Simulation summary

## trigonal CoNi3Cu2 [P3m1, No. 156], (11-20) surface plane, 3.7-Å-thick slab
r2SCAN results
surface formation energy: 2.27 J/m²

## rhombohedral BaSrTe2 [R3m, No. 160], (11-20) surface plane, 11.7-Å-thick slab
PBEsol+D3(BJ) results
EA: 1.87 eV

## rhombohedral Sc2Rh4ZnSn [R-3m, No. 166], indium substituting for zinc (In(Zn)), substituted fraction x = 1/4
r2SCAN results
lattice parameter a: 4.465 angstrom
lattice parameter c: 21.89 angstrom
average bond length at the dopant site (8 nearest neighbors): 2.765 angstrom
relative change in volume per atom: 1.327 %

## SrMnSi, (100) film, about 10 Å thick (on the ordered crystal's own axes)
HSE06 results
remark: doubtful
work function φ: 3.03 eV

## Nb2PtNi [P4/mmm], Zn substituting for Ni, 1 in 8
r2SCAN results
density of states within about 0.4 eV of the Fermi energy: 0.669 states/eV per atom

## orthorhombic ZrMoGe [Pnma, No. 62], (010) surface plane, 5.3-Å-thick slab
HISS results
remark: doubtful: it includes the strain energy of another functional's geometry
surface formation energy: 2.70 J/m²

## orthorhombic Sr2Ga3 [Fdd2, No. 43]
PBEsol results
enthalpy of formation: -0.43 eV/atom

## monoclinic Ba2Zr3O8 [C2/m, No. 12], (110) surface plane, 17.2-Å-thick slab
rigid-ion Morse (force field) results
surface formation energy: 1.26 J/m²

## monoclinic Ti6V2FePt3N3 [C2/m, No. 12]
r2SCAN results
enthalpy of formation: -1.17 eV/atom

## monoclinic Cu2HgBr3I [Cm, No. 8]
HSE06 results
theoretical largest energy gap near the Fermi level: 1.599 eV
theoretical occupied-unoccupied gap: 1.599 eV

## tetragonal Rh2CoAl3 [P4/mmm, No. 123]
vdW-DF2 results
net magnetic moment μ: 0.05 Bohr magnetons per atom

## monoclinic Sb3As5Se12 [Pm, No. 6]
r2SCAN+rVV10 results
remark: doubtful: it includes the strain energy of another functional's geometry
enthalpy of formation: -0.16 eV/atom